Calculated properties

Calculations on Li3GeS2 (#10) with r²SCAN yield a formation energy of -1.17 eV per atom. With r²SCAN+U, we obtain for a (121) slab of Ni3Fe2CrO7F (#74) a surface energy of 1.49 J/m². With r²SCAN+U, we obtain for orthorhombic La2CoO4 a calculated band gap of 2.51 eV. Calculations on BiSc2Se5 (#12) with r²SCAN+rVV10 yield a density of 5.54 g/cm³, an energy above competing phases of 66 meV/atom and a cohesive energy of 4.37 eV/atom. With r²SCAN+rVV10, we obtain for GeTaS4 (#10) a density of 4.97 g/cm³, an energy above competing phases of 24 meV/atom, a cohesive energy of 4.90 eV/atom and a states at Fermi level of 0.10 per eV per atom. Calculations on Li2SnV2O6 (#62) with r²SCAN+U yield a shear modulus of 77 GPa and a Young's modulus of 191 GPa. With r²SCAN, we obtain for GeWN3 (#194) (without spin polarization) a formation energy of -0.35 eV per atom. With r²SCAN, we obtain for BaTcO3 (#186) a density of 6.80 g/cm³, an energy above competing phases of 16 meV/atom and a cohesive energy of 5.76 eV/atom. With r²SCAN+rVV10, we obtain for Pt4CuSb3 (#63) a calculated band gap of 0.00 eV. With GGA-PBEsol, we obtain for Co3Zn3C (#227) a shear modulus of 75 GPa and a Young's modulus of 200 GPa. With r²SCAN, we obtain for SrNbWO6 (#62) a density of 6.33 g/cm³, an energy above competing phases of 54 meV/atom, a cohesive energy of 6.52 eV/atom and a states at Fermi level of 0.12 per eV per atom. Calculations on Mg5Cu2As4 (#115) with r²SCAN yield a net magnetic moment of 0.00 μB per atom.